Calculated properties

| formula | method | remark | Q ∥ [001] (incl. any defect formation) [eV] | Q ∥ [1-20] (incl. any defect formation) [eV] |
|---|---|---|---|---|
| Ar diffusion along the Σ5 (210)[001] symmetric tilt grain boundary in fcc Rh | PBEsol | the same calculation in r2SCAN missed its lab check | 2.32 | 2.68 |